Relaxed structures from a DFT study of the reaction Si-H* + SiH3(NiPr2) → Si-NiPr2* + SiH4 (ligand's swap with surface hydrogen) on Si(100)-(2×1), with one H on each dimer atom

They can include metastable forms, forms that only their symmetry keeps from distorting, and reference structures, such as a clean host or a free molecule. Many lattices were held, and may come from another functional. Learned potentials proposed many of the starting structures, and made any amorphous part.

A slab (6 C, 37 H, 1 N and 56 Si atoms), relaxed in r2SCAN+rVV10 with the first 32 atoms held:
100
Lattice="10.8715 0 0 0 10.8715 0 0 0 27.5" pbc="T T F"
H 0.806 0.806 6.005
H 6.239 0.804 6
H 1.912 1.912 6.005
H 7.35 1.914 6
H 3.524 3.524 6.005
H 8.957 3.522 6
H 4.63 4.63 6.005
H 10.068 4.632 6
H 0.804 6.239 6
H 6.242 6.242 6.005
H 7.348 7.348 6.005
H 1.914 7.35 6
H 3.522 8.957 6
H 8.959 8.959 6.005
H 4.632 10.068 6
H 10.066 10.066 6.005
Si 0 0 6.928
Si 5.436 0 6.928
Si 2.718 2.718 6.928
Si 8.154 2.718 6.928
Si 0 5.436 6.928
Si 5.436 5.436 6.928
Si 2.718 8.154 6.928
Si 8.154 8.154 6.928
Si 4.077 1.359 8.287
Si 9.513 1.359 8.287
Si 1.359 4.077 8.287
Si 6.795 4.077 8.287
Si 4.077 6.795 8.287
Si 9.513 6.795 8.287
Si 1.359 9.513 8.287
Si 6.795 9.513 8.287
Si 8.13 0.023 9.643
Si 5.464 2.688 9.644
Si 10.846 2.738 9.638
Si 8.173 5.416 9.645
Si 2.697 5.457 9.638
Si 0.021 8.132 9.641
Si 5.413 8.181 9.639
Si 2.745 10.849 9.645
Si 1.35 1.354 10.913
Si 4.079 4.073 10.908
Si 6.795 6.809 10.918
Si 9.51 9.513 10.916
Si 6.797 1.352 11.093
Si 9.5 4.06 11.076
Si 1.362 6.795 11.071
Si 4.098 9.525 11.085
Si 10.861 0 12.236
Si 2.715 2.714 12.216
Si 5.439 5.436 12.217
Si 8.143 8.177 12.244
Si 10.865 5.423 12.447
Si 8.157 2.697 12.501
Si 2.732 8.162 12.457
Si 5.462 10.864 12.52
Si 3.993 1.441 13.72
Si 1.42 4 13.691
Si 6.708 4.148 13.715
Si 4.158 6.731 13.695
Si 9.429 6.847 13.676
Si 1.298 9.584 13.696
Si 9.576 1.245 13.763
Si 6.918 9.453 13.807
Si 2.205 0.505 14.933
Si 0.508 2.213 14.923
Si 4.873 3.274 14.911
Si 3.186 4.967 14.895
Si 7.654 5.929 14.925
Si 5.949 7.624 14.937
Si 10.422 8.58 14.893
Si 8.743 10.322 15.113
H 5.993 0.484 15.785
H 7.779 2.378 16.061
H 0.025 8.048 16.205
H 2.577 0.126 16.331
H 0.163 2.614 16.319
H 5.181 2.967 16.332
H 2.815 5.337 16.294
H 8.047 5.552 16.317
H 5.552 7.931 16.343
N 8.539 10.666 16.801
C 6.1 0.288 16.858
H 5.9 10.099 17.031
C 7.8 2.14 17.131
H 10.311 9.691 17.251
C 7.487 0.663 17.357
H 5.333 0.878 17.367
H 8.791 2.393 17.508
H 7.063 2.781 17.624
C 9.469 10.109 17.807
H 8.491 8.18 17.89
H 10.589 1.064 18.169
H 7.483 0.484 18.439
C 8.817 8.966 18.579
C 10.074 0.287 18.738
H 7.94 9.311 19.136
H 9.518 8.528 19.296
H 9.328 0.764 19.381
H 10.805 10.675 19.392

A slab (6 C, 37 H, 1 N and 56 Si atoms), relaxed in r2SCAN+rVV10 with the first 32 atoms held:
100
Lattice="10.8715 0 0 0 10.8715 0 0 0 27.5" pbc="T T F"
H 0.806 0.806 6.006
H 6.239 0.804 6
H 1.912 1.912 6.006
H 7.35 1.914 6
H 3.524 3.524 6.006
H 8.957 3.522 6
H 4.63 4.63 6.006
H 10.068 4.632 6
H 0.804 6.239 6
H 6.242 6.242 6.006
H 7.348 7.348 6.006
H 1.914 7.35 6
H 3.522 8.957 6
H 8.959 8.959 6.006
H 4.632 10.068 6
H 10.066 10.066 6.006
Si 0 0 6.928
Si 5.436 0 6.928
Si 2.718 2.718 6.928
Si 8.154 2.718 6.928
Si 0 5.436 6.928
Si 5.436 5.436 6.928
Si 2.718 8.154 6.928
Si 8.154 8.154 6.928
Si 4.077 1.359 8.287
Si 9.513 1.359 8.287
Si 1.359 4.077 8.287
Si 6.795 4.077 8.287
Si 4.077 6.795 8.287
Si 9.513 6.795 8.287
Si 1.359 9.513 8.287
Si 6.795 9.513 8.287
Si 8.13 0.024 9.644
Si 5.463 2.691 9.644
Si 10.847 2.74 9.64
Si 8.176 5.412 9.643
Si 2.697 5.457 9.641
Si 0.022 8.132 9.641
Si 5.414 8.179 9.64
Si 2.742 10.85 9.644
Si 1.352 1.356 10.915
Si 4.079 4.073 10.912
Si 6.796 6.8 10.913
Si 9.511 9.513 10.916
Si 6.798 1.357 11.089
Si 9.503 4.063 11.08
Si 1.359 6.794 11.075
Si 4.089 9.521 11.08
Si 10.861 0.003 12.236
Si 2.717 2.713 12.222
Si 5.44 5.435 12.222
Si 8.148 8.163 12.233
Si 8.159 2.7 12.502
Si 10.864 5.425 12.461
Si 2.726 8.16 12.462
Si 5.453 10.866 12.499
Si 4 1.434 13.721
Si 1.422 3.996 13.701
Si 6.717 4.152 13.721
Si 4.156 6.729 13.699
Si 9.433 6.857 13.695
Si 1.294 9.589 13.699
Si 9.577 1.249 13.763
Si 6.901 9.445 13.759
Si 2.211 0.503 14.936
Si 0.511 2.208 14.933
Si 4.886 3.266 14.909
Si 3.194 4.959 14.903
Si 7.648 5.941 14.935
Si 5.942 7.64 14.931
Si 10.413 8.606 14.91
Si 8.702 10.317 15.065
H 6.94 1.21 15.782
H 0.025 8.116 16.232
H 2.585 0.122 16.332
H 0.168 2.604 16.331
H 5.202 2.952 16.328
H 2.827 5.328 16.304
H 8.032 5.567 16.33
H 5.544 7.984 16.329
N 8.259 10.754 16.671
C 7.223 0.922 16.809
H 8.621 2.573 16.94
H 5.569 10.397 16.93
H 8.914 8.117 17.332
H 0.011 10.023 17.356
C 5.966 0.381 17.486
H 5.19 1.149 17.537
C 7.766 2.174 17.493
H 6.999 2.951 17.55
C 8.786 10.209 17.932
H 10.451 0.717 18.053
H 7.37 8.576 18.06
C 8.451 8.731 18.109
C 10.271 10.512 18.118
H 6.174 0.054 18.509
H 8.093 1.96 18.515
H 8.261 10.745 18.73
H 8.812 8.365 19.075
H 10.619 10.159 19.094

A slab (6 C, 37 H, 1 N and 56 Si atoms), relaxed in r2SCAN+rVV10 with the first 32 atoms held:
100
Lattice="10.8715 0 0 0 10.8715 0 0 0 27.5" pbc="T T F"
H 0.806 0.806 6.005
H 6.239 0.804 6
H 1.912 1.912 6.005
H 7.35 1.914 6
H 3.524 3.524 6.005
H 8.957 3.522 6
H 4.63 4.63 6.005
H 10.068 4.632 6
H 0.804 6.239 6
H 6.242 6.242 6.005
H 7.348 7.348 6.005
H 1.914 7.35 6
H 3.522 8.957 6
H 8.959 8.959 6.005
H 4.632 10.068 6
H 10.066 10.066 6.005
Si 0 0 6.928
Si 5.436 0 6.928
Si 2.718 2.718 6.928
Si 8.154 2.718 6.928
Si 0 5.436 6.928
Si 5.436 5.436 6.928
Si 2.718 8.154 6.928
Si 8.154 8.154 6.928
Si 4.077 1.359 8.287
Si 9.513 1.359 8.287
Si 1.359 4.077 8.287
Si 6.795 4.077 8.287
Si 4.077 6.795 8.287
Si 9.513 6.795 8.287
Si 1.359 9.513 8.287
Si 6.795 9.513 8.287
Si 8.133 0.022 9.642
Si 5.468 2.685 9.644
Si 10.843 2.736 9.637
Si 8.171 5.418 9.649
Si 2.696 5.46 9.633
Si 0.02 8.134 9.64
Si 5.41 8.181 9.638
Si 2.745 10.85 9.649
Si 1.341 1.349 10.914
Si 4.082 4.077 10.895
Si 6.791 6.816 10.92
Si 9.511 9.515 10.92
Si 6.805 1.347 11.094
Si 9.494 4.052 11.077
Si 1.362 6.797 11.067
Si 4.101 9.525 11.091
Si 2.709 2.723 12.191
Si 5.44 5.433 12.212
Si 8.139 8.187 12.247
Si 10.86 10.865 12.252
Si 10.86 5.423 12.433
Si 8.161 2.683 12.516
Si 2.726 8.165 12.458
Si 5.479 10.858 12.525
Si 3.994 1.45 13.677
Si 1.419 4.007 13.671
Si 6.704 4.14 13.715
Si 4.159 6.736 13.682
Si 9.42 6.842 13.654
Si 1.29 9.572 13.718
Si 9.581 1.229 13.794
Si 6.943 9.455 13.846
Si 2.23 0.516 14.907
Si 0.527 2.223 14.915
Si 4.845 3.282 14.884
Si 3.175 4.98 14.876
Si 7.658 5.918 14.915
Si 5.952 7.609 14.934
Si 10.4 8.551 14.906
Si 8.754 10.327 15.203
H 6.04 0.593 15.523
H 7.712 2.482 16.175
H 10.861 7.933 16.177
H 2.655 0.168 16.296
H 0.201 2.637 16.313
H 5.1 2.965 16.31
H 2.805 5.338 16.278
H 8.06 5.547 16.305
H 5.543 7.891 16.342
C 6.032 0.274 16.57
H 5.874 10.067 16.611
H 0.383 10.243 16.652
N 8.49 10.741 16.901
H 5.175 0.762 17.041
C 7.552 2.172 17.215
C 7.299 0.666 17.299
H 6.694 2.727 17.599
H 9.927 1.219 17.68
C 10.849 10.198 17.664
C 9.613 0.179 17.843
H 8.425 2.479 17.793
H 10.654 9.153 17.914
H 7.11 0.414 18.346
H 0.761 10.574 18.327
C 9.183 0.044 19.309
H 8.698 9.948 19.475
H 8.513 0.835 19.648
H 10.073 0.088 19.939
